Simulation summary

When a Hf atom (bonded to 6 O at 1.93 to 2.23 Å and 1 H at 2.10 Å; bonded to the added H; 1.3 Å into the monoclinic HfO2 from the interface) at interstitial H (charge -1; 0.5 Å into the amorphous SiO2 from the interface) in a stack of layer of (001)-oriented m-HfO2 with an amorphous SiO2 underlayer is calculated with PBEsol ΔSCF on HSE06 geometries (remark: atoms' shifts narrowly missed their lab check; one small model of the interface; the frozen core made Hf's shifts 21% too large in test molecules), the Hf 4f CLS vs. the same atom with the defect absent is -0.95 eV, the Hf 4f core-level shift in the initial-state approximation, with respect to the same atom in the absence of the defect is -0.88 eV and the final-state component of the Hf 4f CLS vs. the same atom in the defect-free cell is -0.07 eV. When H_O (one H on an O site) in amorphous In-Si-Zn oxide with In:Si:Zn = 3:1:2 (mean value over the sites) is calculated with DD-PBE0 (remark: a learned potential made the glass; not checked against measurements), the vacancy-filling energy per H relative to H2 gas, with charge 0 empty and +1 filled and the Fermi energy at the conduction-band minimum (negative if favorable) is 0.16 eV and the vacancy-filling energy per H relative to H2 gas, with charge +2 empty and +1 filled and the Fermi energy at the conduction-band minimum (negative if favorable) is -0.96 eV. We ran r²SCAN on HSE06 geometries on a scandium atom occupying a silicon lattice site (Sc_Si) in sinoite (Si2N2O) (charge +1, spin 1, about C1 symmetry, nucleus: Sc with 1 O at 1.85 Å and 4 N at 1.97 to 2.87 Å, part of the defect, 2.17 Å from the atom with the most spin) and found that its spin-up minus spin-down electron count in the atom's Voronoi cell is -0.015 electrons. We ran HSE06 on C on O's site next to W on Hf's site in HfZrO4 in Pc (polar orthorhombic phase, Hf and Zr in alternate (001) planes, charge +1, spin 1/2, on the O site with 2 Hf and 1 Zr at a mean 2.11 Å, about C1 symmetry) (remark: this charge is never the stable one) and found that its integrated spin density summed over all C sites is 0.53 electrons, its integrated spin density summed over all Hf sites is 0.00 electrons, its integrated spin density summed over all O sites is 0.28 electrons, its integrated spin density summed over all W sites is 0.20 electrons and its integrated spin density summed over all Zr sites is 0.00 electrons. When gaseous SiCl(NMe2)2 (name: chlorobis(dimethylamido)silicon) is calculated with binary-encounter-Bethe (BEB) theory on G0W0 levels//ωB97X-D3(BJ) (remark: not checked against measurements), the k_ion (Maxwellian electrons, k_BT = 2 eV) is 8.8e-16 m³/s, the k_ion (Maxwellian electrons, k_BT = 3 eV) is 5.9e-15 m³/s, the k_ion (Maxwellian electrons, k_BT = 5 eV) is 3.5e-14 m³/s and the k_ion (Maxwellian electrons, k_BT = 10 eV) is 1.7e-13 m³/s. We ran r2SCAN on a Ga atom (with a share of the trapped electrons; neighbours O at 1.87, 1.87 and 1.89 Å; nearest metal Ga at 2.64 Å; 1.59 Å from the defect) at an O vacancy (charge 0; the missing O was bonded to 1 In and 2 Ga; nearest metals Ga at 1.6 Å, Ga at 1.6 Å, In at 2.3 Å, Ga at 3.5 Å and Ga at 3.8 Å) in amorphous indium gallium zinc oxide with an atomic ratio of In:Ga:Zn = 2:3:1 (remark: not checked against measurements; a learned potential made the glass; with the core hole its sign may differ) and found that its Ga 1s binding energy shift in the initial-state approximation, relative to the Ga mean in the pristine film is 0.11 eV and its initial-state ΔBE(Ga 1s) vs. the same atom without the defect is 0.33 eV. When a beryllium atom occupying an antimony lattice site (Be_Sb) in monoclinic BiSbTe3 in P2/m, monoclinic (chemically ordered alloy) is calculated with DD-RSH-CAM (remark: this method missed its lab check), the highest stable charge state is 0.00 e and the lowest thermodynamically stable charge state is -1 e. When crystalline InAlP2 (P-4m2) with 6.8×10²⁰ cm⁻³ of Cd impurities at 6.25% In-site occupancy (periodically doped ordered alloy, neutral impurities, r2SCAN cell parameters from before doping, excluding SOC) is calculated with LAK on r²SCAN geometries (remark: not checked against measurements), the Fermi-surface band velocity as a fraction of the undoped band's, corrected for folding by the dopant superlattice is 0.96, the Bloch character of the unfolded band at the Fermi energy is 83 %, the Cd-derived fraction of the band at the Fermi level E_F is 5.0 % and the replaced-atom character of the undoped band at the Fermi surface is 1.1 %. When aqueous-phase rupture of the Si–O linkage by the HF2⁻ ion in a silylated oxide or low-permittivity film modeled as the cluster Si(CH2CH2CF3)(CH3)2-OSiH3 (3 added explicit waters, c(etchant) = 1 mol/L, along the associative path) is calculated with ωB97M-V/C-PCM//B3LYP-D4 (remark: this method missed its lab check), the Δ‡G at 25 °C (greatest increase from the reactants or any preceding local minimum) is 90.1 kJ mol⁻¹ and the log10 of the pseudo-first-order Eyring rate constant per bond in s⁻¹ at 25 °C and 1 mol/L etchant is -3.0. When CH3OH(a) → CH3O(a) + H(a) on the Ir(111) surface with a preadsorbed oxygen density of 9.7 atoms/nm² (simulation cell of 1.03 nm² in the surface plane) is calculated with optB88-vdW//rev-vdW-DF2 (remark: not checked against measurements; the layer rearranges into a higher form than its reference, and a lower one may exist; the search may have missed a lower arrangement of the layer), the surface reaction energy ΔE, each adsorbate in its own cell is 1.06 eV. We ran HSE06-D3(BJ)//r²SCAN+rVV10 on the ligand transfer Cl* + CH3COOH → CH3COO* + HCl, which hands CH3COO to a top Mg atom (originally bonded to 5 Cl) on (10-14) facet of MgCl2 (lateral cell area of 1.56 nm²) (remark: r2SCAN+rVV10 missed its lab check on barriers) and found that its activation barrier relative to the adsorbed state is 0.87 eV, its relative energy of the transition state, with the separated reactants as zero is -0.25 eV, its reverse activation energy from the adsorbed products is 0.01 eV and its overall energy barrier, desorption included (largest energy rise from any state to any later state) is 1.17 eV. When Au on Ga's site in β-Ga2O3 in C2/m (charge +1, spin 1/2, on the Ga site with 6 O at a mean 2.00 Å, about C1 symmetry, nucleus: O with 2 Ga at 1.84 to 1.93 Å and 1 Au at 2.18 Å, 2.18 Å from the atom with the most spin) is calculated with r²SCAN on HSE06 geometries (remark: in a test radical the isotropic part was over 25% off the all-electron value), the ¹⁷O A_iso is -102 MHz and the anisotropic ¹⁷O hyperfine coupling constant b (A∥ = a + 2b) is -45.0 MHz.